Calculated properties

formula, space group, case, theory, remark, result
GaIr7, Fm-3m, -, LDA, -, average DOS within approximately ±0.4 eV of the Fermi level 0.822 states/eV per atom
Ga2Pt2Ba, P4/nmm, "neutral Ga vacancy (VGa) (5-fold site), supercell of 30 atoms", r²SCAN+SOC, -, average DOS within approximately ±0.4 eV of the Fermi level 0.486 states/eV per atom
Al3Ru4Mo, P4/mmm, "neutral Ru vacancy (VRu), supercell of 32 atoms", OFR2, -, average DOS within approximately ±0.4 eV of the Fermi level 0.446 states/eV per atom
In5Se6, C2/m, "Cl replacing Se (ClSe) (site 2 of 2), dopant: Cl, 5.56%", HSE, -, average DOS within approximately ±0.4 eV of the Fermi level 0.163 states/eV per atom
Al4FeMn3, P4/mmm, "Os replacing Fe (OsFe), 1 out of 4", r²SCAN, doubtful, average DOS within approximately ±0.4 eV of the Fermi level 0.648 states/eV per atom; spin polarisation near the Fermi level -32.83 %; net spin magnetisation per cell 32.43 μB; highest spin magnetic moment among all atomic sites 2.823 μB
Ti5FeN6, C2/m, "neutral N vacancy (site 2 of 2), 36-atom cell", r²SCAN, not the ground state, average DOS within approximately ±0.4 eV of the Fermi level 0.401 states/eV per atom; spin polarisation near the Fermi level -13.44 %; net spin magnetisation per cell 11.7 μB; highest spin magnetic moment among all atomic sites 3.393 μB
Ag3Pt2Hf3, P-62m, -, r²SCAN+rVV10, -, average DOS within approximately ±0.4 eV of the Fermi level 0.490 states/eV per atom
ZrSnPt3Se10, P3m1, "As substituting for Se (site 7 of 10), 1 in 30", r²SCAN+D3(BJ), -, average DOS within approximately ±0.4 eV of the Fermi level 0.160 states/eV per atom
GaY3Si3, Imm2, "neutral Si vacancy (VSi) (9-fold site), supercell of 35 atoms", HSE, -, average DOS within approximately ±0.4 eV of the Fermi level 0.422 states/eV per atom
Cr3Si-type V3Ge, -, -, LDA, -, average DOS within approximately ±0.4 eV of the Fermi level 1.316 states/eV per atom
MnFePt2Ni4, Pmm2, "Au substituting for Pt (next to 4 Mn, 6 Ni and 2 Pt), 1 in 8", r²SCAN, -, average DOS within approximately ±0.4 eV of the Fermi level 0.493 states/eV per atom; spin polarisation near the Fermi level -39.05 %; net spin magnetisation per cell 42.73 μB; highest spin magnetic moment among all atomic sites 3.947 μB
NbCrN, P4/nmm, "Pb substituting for Nb, 1 in 8", HSE12s, -, average DOS within approximately ±0.4 eV of the Fermi level 0.292 states/eV per atom